{"compound": "gas-phase dissociative electron attachment e⁻ + Pt(CO)2(CNMe) → Pt(CO)2⁻ + CNMe", "system": "CNMe: methyl isocyanide", "method": "B2GP-PLYP-D3(BJ)//ωB97X-D3(BJ)", "remark": "not checked against measurements", "thermochemical onset at 0 K [eV]": 0.38}
{"compound": "gas-phase dissociative ionization e⁻ + B(SiMe3)Cl2 → BCl2⁺ + SiMe3 + 2 e⁻", "method": "PBE0-D3(BJ)//ωB97X-D3(BJ)", "remark": "not checked against measurements", "thermochemical onset at 0 K [eV]": 11.14}
{"compound": "gas-phase DEA reaction ZrF(OH)₂ + e⁻ → Zr(OH)₂ + F⁻", "method": "PBE0-D3(BJ)//ωB97X-D3(BJ)", "remark": "not checked against measurements; a ground state's spin is unsure", "thermochemical onset at 0 K [eV]": 3.59}
{"compound": "gas-phase electron–OsOCl₂ collision process yielding the OsOCl⁺ fragment ion, a neutral Cl atom and 2 free electrons", "method": "ωB97M-V//ωB97X-D3(BJ)", "remark": "not checked against measurements; includes a large, rough spin-orbit shift; a ground state's spin is unsure", "thermochemical onset at 0 K [eV]": 13.12}
{"compound": "the gas-phase dissociative electron attachment e⁻ + GeH2(NH2) → GeH2 + NH2⁻", "method": "ωB97M-V//ωB97X-D3(BJ)", "remark": "not checked against measurements", "thermochemical onset at 0 K [eV]": 1.81}
{"compound": "gas-phase dissociative electron attachment e⁻ + ZnEt(OH) → ZnEt⁻ + OH", "method": "B2GP-PLYP-D3(BJ)//ωB97X-D3(BJ)", "remark": "not checked against measurements", "thermochemical onset at 0 K [eV]": 3.58}
{"compound": "gas-phase dissociative ionization e⁻ + SiH3(tBu) → SiH3 + tBu⁺ + 2 e⁻", "method": "r²SCAN-D4//ωB97X-D3(BJ)", "remark": "not checked against measurements", "thermochemical onset at 0 K [eV]": 9.72}
{"compound": "gas-phase electron–TaO(OH) collision process yielding the Ta(OH)⁺ fragment ion, a neutral O atom and 2 free electrons", "method": "ωB97M-V//ωB97X-D3(BJ)", "remark": "not checked against measurements; spin-contaminated; a ground state's spin is unsure", "thermochemical onset at 0 K [eV]": 14.94}
{"compound": "gas-phase electron–AsO₂F collision process yielding the AsOF⁺ fragment ion, a neutral O atom and 2 free electrons", "method": "ωB97M-V//ωB97X-D3(BJ)", "remark": "not checked against measurements; unsure, as CCSD(T) disagrees", "thermochemical onset at 0 K [eV]": 13.72}
{"compound": "the gas-phase dissociative ionization e⁻ + TaF5(OH2) → TaF5⁺ + H2O + 2 e⁻", "method": "ωB97M-V//ωB97X-D3(BJ)", "remark": "not checked against measurements", "thermochemical onset at 0 K [eV]": 14.28}
{"compound": "gas-phase electron–GaH(NH₂) collision process yielding the Ga(NH₂)⁺ fragment ion, a neutral H atom and 2 free electrons", "method": "ωB97M-V//ωB97X-D3(BJ)", "remark": "not checked against measurements", "thermochemical onset at 0 K [eV]": 9.74}
{"compound": "gas-phase dissociative ionization e⁻ + HfH(NMe2)3 → Hf(NMe2)3⁺ + H + 2 e⁻", "method": "B2GP-PLYP-D3(BJ)//ωB97X-D3(BJ)", "remark": "not checked against measurements", "thermochemical onset at 0 K [eV]": 8.68}
{"compound": "electron-induced dipolar dissociation of gaseous GaF₂(OH) into F⁻ and GaF(OH)⁺", "method": "PBE0-D3(BJ)//ωB97X-D3(BJ)", "remark": "not checked against measurements", "thermochemical onset at 0 K [eV]": 10.35}
{"compound": "gas-phase dissociative ionization e⁻ + InH2Me → InH2 + CH3⁺ + 2 e⁻", "method": "PBE0-D3(BJ)//ωB97X-D3(BJ)", "remark": "not checked against measurements", "thermochemical onset at 0 K [eV]": 12.62}
{"compound": "dissociative electron ionisation of an isolated Mo(O)HCl molecule giving neutral MoOCl, H⁺ and 2 outgoing electrons", "method": "r²SCAN-D4//ωB97X-D3(BJ)", "remark": "not checked against measurements", "thermochemical onset at 0 K [eV]": 16.48}
{"compound": "gas-phase dissociative ionization e⁻ + Ru(EtCp)Me(CO)2 → Ru(EtCp)Me(CO) + CO⁺ + 2 e⁻", "method": "ωB97M-V//ωB97X-D3(BJ)", "remark": "not checked against measurements", "thermochemical onset at 0 K [eV]": 16.15}